crystal & space group & theory & absorption of a small sphere in water (400 to 700 nm) [μm²/μm³] & absorption of a small sphere in water (700 to 1350 nm) [μm²/μm³] \\
\hline
CoMnW & Imma & r²SCAN & 9.0 & 3.0 \\
N$_{2}$SnZr$_{3}$ & P6$_{3}$/mmc & r²SCAN & 16 & 3.8 \\
Au$_{2}$BaPd & R$\bar{3}$m & r²SCAN & 21 & 8.0 \\
AuBa$_{2}$Ge$_{3}$Pt$_{4}$ & P$\bar{4}$m2 & r²SCAN & 22 & 7.2 \\
AgGa$_{4}$La$_{2}$Pd$_{3}$ & P$\bar{4}$m2 & r²SCAN & 30 & 4.8 \\
HfRu4Al3 & Pmmm & r²SCAN & 14 & 9.8 \\
MgRu$_{2}$V & P4/mmm & r²SCAN & 8.2 & 4.3 \\
BBaRh$_{4}$ & P6/mmm & r²SCAN & 15 & 4.5 \\
B$_{2}$Cu$_{5}$Pd$_{5}$ & F$\bar{4}$3m & r²SCAN & 16 & 4.1 \\
HfSbZr & I4/mmm & r²SCAN & 18 & 5.5 \\
Sr2PtAl7 & P-4m2 & r²SCAN & 13 & 5.3 \\
F$_{3}$HgIn$_{3}$ & P2$_{1}$/m & r2SCAN+rVV10 & 14 & 4.9 \\
CaPPt & P2$_{1}$3 & r²SCAN & 15 & 7.9 \\
C$_{3}$Hf$_{4}$In & P6$_{3}$/mmc & r²SCAN & 15 & 5.6 \\
Au$_{2}$MnRh & P4/mmm & r²SCAN & 13 & 5.0 \\
AsY$_{2}$ & Pnma & r2SCAN+rVV10 & 17 & 7.8 \\
Au$_{2}$GePdSr & Imm2 & r²SCAN & 27 & 7.2 \\
BiN$_{2}$U$_{2}$ & I4/mmm & r²SCAN & 13 & 5.2 \\
NbPdTi$_{2}$ & P4/mmm & r²SCAN & 14 & 4.0 \\
BiLa$_{4}$Te$_{3}$ & R$\bar{3}$m & r2SCAN+rVV10 & 14 & 19 \\
NaSi$_{6}$ & Cmcm & r²SCAN & 5.6 & 9.4 \\
IrPdZr$_{2}$ & Amm2 & r²SCAN & 13 & 5.3 \\
Ba$_{2}$Ge$_{3}$MgPd$_{4}$ & P$\bar{4}$m2 & r²SCAN & 30 & 6.9 \\
Ag$_{3}$F$_{6}$S & Cmc2$_{1}$ & r2SCAN+rVV10 & 8.5 & 12 \\